| formula | symmetry | case | functional | remark | result |
|---|---|---|---|---|---|
| C1 Si7 | No. 12 | neutral vacancy on the Si sublattice (site 1 of 7), supercell of 32 atoms, under silicon-rich conditions | DFT-PBEsol | - | formation energy 1.92 eV |
| Mo1 O9 Re1 W1 | No. 156 | - | DFT (LDA) | doubtful: the cell and its end members may not have kept one structure | energy of mixing from ReW2O9 and ReMo2O9 in the P-3m1 structure -0.117 meV/atom |